WPd9Zn2 in P4/mmm, no. 123, In_Pd center (site 2 of 4), 1/36 substitution by r2SCAN -> lattice constant a 3.881 Å, lattice constant c 11.76 Å, mean distance from the doped site to its 12 nearest neighbours 2.780 Å, change in volume per atom 0.615 %